diamond cubic Si (Fd-3m), Sb on Si's site next to interstitial N, charge 0, Cs symmetry, local vibrational mode: the 3rd highest of 3, mostly of atoms other than the defect's N by RPBE at r2SCAN's lattice → harmonic wavenumber (64-site cell, one k-point) 562 cm-1
(0001) face of beta-Si3N4 carrying 6.0 NH2 sites and 6.0 NH sites per nm², band of the bend of NH bonded to two Si (one mode per cell) at the reacting site before the step N-MoF5* + NH3 → N-MoF4(NH2)* + HF (earlier: MoF6 binds at N-H and loses F as HF; one surface proton had also moved), 1.5 nm² supercell by DFT-PBEsol (remark: such values missed their lab check in r2SCAN+rVV10) → harmonic wavenumber 1202 cm-1
a-SiO2 (4.1 OH/nm²), gain peak (mostly the O-C stretch of CH3 bonded to O) in the infrared difference spectrum (after less before, reacting groups only, field normal to the surface, 20 cm-1 line width) of the step O-H* + Si(nPr)(OMe)3 → O-Si(nPr)(OMe)2* + MeOH, 1.5 nm² supercell by r2SCAN+rVV10 (remark: such values missed their lab check in r2SCAN+rVV10; one small patch, and a learned potential made the glass; the product may have lower forms) → harmonic wavenumber 1104 cm-1